* amorphous Ga-Zn oxide (Ga:Zn = 2:1), O atom (of a hydroxyl; neighbours Ga at 1.88 Å (which has 4 O), Ga at 1.88 Å (4 O); H at 1.015 Å; 1.01 Å from the defect) at interstitial H (charge +1; as a hydroxyl; nearest metals Ga at 2.4 Å, Ga at 2.6 Å, Zn at 2.6 Å, Ga at 2.6 Å and Zn at 3.2 Å), 1 eV broadening, energy scale calibrated to ZnO's measured peak: r2SCAN with a full core hole (remark: such values missed their lab check; a learned potential made the glass) onset of the O K-edge absorption (where the cross-section reaches 0.25 Mb) 534.36 eV, centroid of the O K-edge absorption (over 528 to 548 eV) 539.75 eV, peak energy of the O K-edge absorption (the only peak) 539.3 eV
* the aqueous equilibrium [Cr(C2O4)(H2O)4]⁺ ⇌ [Cr(C2O4)(OH)(H2O)3] + H⁺, ligand, in any protonation state: oxalate: ωB97M-V/C-PCM//B3LYP-D4 with no outer waters and a literature proton hydration energy (remark: the same calculation in ωB97M-V/SMD missed its lab check) pKa at 25 °C -4.1
* gas-phase dissociative ionization e⁻ + BMe2(NC4H8) → BMe(NC4H8) + CH3⁺ + 2 e⁻, ligand: pyrrolidino: ωB97M-V//ωB97X-D3(BJ) (remark: not checked against measurements) thermochemical threshold energy at 0 K 14.22 eV
* hexagonal TaN (P-62m), S bound to the Ta vacancy, minimum-energy V_Ta site, S neighbors: 1 Ta + 3 N, incl. E_f(V_Ta), μ_S from S2(g), μ_Ta from elemental Ta: r2SCAN+rVV10 on rescaled r2SCAN geometries (remark: not checked against measurements) solution energy (without zero-point energy) 4.76 eV, solution energy (with zero-point energy from r2SCAN) 4.78 eV
* diffusion of the pair of substitutional C and a vacancy on Si sites in bulk tetragonal MoSi2: r2SCAN (remark: this method missed its lab check) migration barrier 1.26 eV
* Hf0.5Zr0.5O2 + 3.12 at.% Zn (cation basis), orthorhombic Pbca, antipolar, with 1.56% of O sites empty to balance the dopant charge, epitaxial constraint: polar phase (111), biaxial strain +2%, orientation of lowest energy for this phase, 1 SQS, Zr16Hf15ZnO63: r2SCAN+rVV10 (remark: not checked against measurements) theoretical band gap (counting any defect levels) 4.04 eV
* gaseous LaCl3(PMe3), name: trichloro(trimethylphosphine)lanthanum: ωB97M-V without VV10//ωB97X-D3(BJ) (remark: not checked against measurements) mean static electronic polarizability 22.6 Å³
* bare GaAs(110) surface with no adsorbates, band of the rock of CH3 bonded to Si (the highest in wavenumber of 3 such; 3 modes per cell) at the reacting site after the step SiMe3(NMe2) → SiMe3* + NMe2*, simulation cell of 1.4 nm²: r2SCAN+rVV10 (remark: not checked against measurements; the product may have lower forms) infrared intensity (per cell, field normal to the surface) 51 km/mol
* bilayer of GaSe-type Ga2SSe (Se-Ga-Ga-S from the bottom) on SnS2 midway between AbC AbbA and AbC BccB stacking, site letters run upward, cations lowercase and anions uppercase, layers constrained to equal in-plane lattice constants: r2SCAN+rVV10 (remark: not checked against measurements) energy relative to AbC AbbA stacking 13.25 meV per unit cell, interlayer spacing between the facing atomic planes 3.313 Å, electrostatic potential step (vacuum above minus below) -173.9 mV
* clean (2 × 1) Ge(001) surface, band of the antisymmetric C-H stretch of CH3 bonded to Si (2 modes per cell) at the reacting site after the step SiH3CH3(g) → SiH2CH3* + H* (at the two atoms of one dimer (bare Ge and bare Ge)), simulation cell of 2.6 nm²: PBEsol (remark: not checked against measurements; the product may have lower forms; rough, from few k-points) infrared intensity (per cell, summed over both in-plane directions) 3.8 km/mol
* shorted MIM capacitor with a wurtzite Al0.67Sc0.33N(0001) dielectric and Mo(110) electrodes, 8 cation planes thick, ordered alloy with zigzag chains of the rarer cation, at +1% biaxial strain, bcc Mo strained to fit the film, abrupt single-domain model: RPBE on r2SCAN+rVV10 geometries (remark: the same calculation in HSE06 missed its lab check) electron barrier (interface that the polarization points away from) 0.80 eV, electron barrier (interface that the polarization points toward) 1.10 eV, hole barrier (interface that the polarization points away from) 1.99 eV, hole barrier (interface that the polarization points toward) 1.68 eV
* Si-O bond cleavage in Si(CH2OH)(OH)2-OSiH3 by OH⁻ in water (cluster model of a low-k film or silane monolayer), 3 extra explicit H2O, [etchant] = 1 M, associative pathway: ωB97M-V/SMD//B3LYP-D4 (remark: this method missed its lab check; the change with temperature is unreliable) Gibbs energy barrier at 80 °C (largest rise from the reactants or any minimum reached first) 49.7 kJ/mol, log10 of the Eyring rate per bond in s⁻¹ (80 °C, 1 mol/L of etchant) 5.5